{"compound": "Ra2MoO4", "space_group": "Pnma", "method": "r2SCAN+U", "largest local moment [Bohr magnetons]": 0.87, "spontaneous magnetization [T]": 0.00, "FM stabilisation energy against the most favourable competing order [meV per magnetic atom]": -4}
{"compound": "MoPdAg2", "space_group": "P21/m", "method": "DFT-r2SCAN", "N(EF) [per eV per atom]": 0.358}